Computed values

AlAs4In3 (space group P-43m, cubic), indium-site tungsten, atomically ordered alloy by DD-RSH-CAM => highest stable charge state 1 e, lower limit of the stable charge states 0.00 e
C (carbon) (space group Fd-3m, cubic), substitutional manganese impurity by DD-RSH-CAM (remark: this method missed its lab check) => highest stable charge state 1 e, lower limit of the stable charge states -1 e
monoclinic arsenic triselenide, zinc in an interstitial position by DD-RSH-CAM (remark: a further charge may be stable; a lower state may be missing; this method missed its lab check) => highest stable charge state 2 e, lower limit of the stable charge states 0.00 e
Ge on Mo's site in free-standing monolayer 2H-MoS2 by HSE06 hybrid DFT => most positive stable charge state 1 e, lower limit of the stable charge-state range -2 e
HfSiO4 (hafnium silicate) (space group I4_1/amd, tetragonal), oxygen-site arsenic by DD-RSH-CAM (remark: a further charge may be stable; this method missed its lab check) => highest stable charge state 5 e, lower limit of the stable charge states -1 e
alpha-gallium oxide, molybdenum in an interstitial position by r²SCAN with HSE06 band edges (remark: a lower state may be missing; the guest may have taken a host atom's site; a further charge may be stable) => highest stable charge state 6 e
t-zirconia, zirconium-site sodium by DD-RSH-CAM => highest stable charge state 3 e, lower limit of the stable charge states -3 e
AlSb (space group F-43m), Mo on Al's site by DD-RSH-CAM => highest stable charge state 1 e
ZnInGaO4 (indium gallium zinc oxide) (space group R3m, rhombohedral), zinc-site boron by r²SCAN with HSE06 band edges (remark: a further charge may be stable; this method missed its lab check) => highest stable charge state 1 e, lower limit of the stable charge states 0.00 e
HfO2 (space group Pca21), interstitial Ti by HSE06 hybrid DFT (remark: a lower state may be missing; this method missed its lab check) => highest stable charge state 4 e, lower limit of the stable charge states -2 e
CuAu-ordered GaAlAs2 (space group P-4m2), interstitial Cl, an ordered alloy by DD-RSH-CAM (remark: a lower state may be missing; this method missed its lab check) => highest stable charge state 1 e, lower limit of the stable charge states -1 e
2H-WS2 (space group P63/mmc), Be on W's site by HSE06 hybrid DFT => highest stable charge state 0.00 e